Task: estimate the HSE06 result for orthorhombic Mg3Y6Cu2Ni (No. 65) ((010) biaxial strain, ε = -0.5%).
Answer: volume per atom 24.3 Å3/atom